At the DD-PBE0 on HSE06 geometries level, O on P's site next to a vacancy of In in zinc-blende InP (F-43m) (charge -1, spin 1/2, about Cs symmetry, nucleus: In with 4 P at 2.55 to 2.57 Å, 2.55 Å from the atom with the most spin) (remark: the isotropic part lacks core polarization) shows an isotropic ¹¹⁵In hyperfine coupling a of -89.1 MHz and an axial ¹¹⁵In hyperfine coupling b (A∥ = a + 2b) of -1.49 MHz.